Computed values

diffusion of the interstitial C along the Σ3 (112)[1-10] symmetric tilt grain boundary in fluorite CoSi2 by RPBE (remark: not checked against measurements; some host atoms leave their sites in the lowest form) -> activation energy for migration along [11̄0] 0.95 eV, activation energy for migration along [111̄] 1.60 eV